{"compound": "O on N's site in a stack of monoclinic HfO2(010) between TiN(001) electrodes with 3.7 more O per nm²", "system": "4.2 Å inside the electrode from interface 1, at a site bonded to 6 Ti, 9.4×10¹³ per cm²", "method": "r2SCAN meta-GGA", "remark": "one site in one model; only its sign was checked against measurements", "ΔΦ_B,n (> 0 when the effective work function increases) [eV]": 0.03}
{"compound": "La replacing Ti in the TiN(001)/m-ZrO2(010)/TiN(001) stack with 5.5 additional O per square nanometre", "system": "electrode plane in contact with the oxide, interface 1, first shell of 5 N + 1 O, defect coverage 9.2×10¹³ cm⁻²", "method": "r2SCAN meta-GGA", "remark": "one site in one model; only its sign was checked against measurements", "ΔΦ_B,n (> 0 when the effective work function increases) [eV]": 0.05}
{"compound": "interstitial H in a stack of orthorhombic Hf0.5Zr0.5O2 between TiN(111) electrodes with 5.6 more O per nm²", "system": "within the electrode, d = 2.6 Å from interface 1, 6.3×10¹³ cm^-2", "method": "LAK", "remark": "one site in one model; the oxide holds a little charge at the Fermi level; only its sign was checked against measurements", "ΔΦ_B,n (> 0 when the effective work function increases) [eV]": 0.03}